{"compound": "Cr-Pt compound CrPt3", "space_group": "P6_3/mmc, #194", "method": "r²SCAN", "compression modulus [GPa]": 224}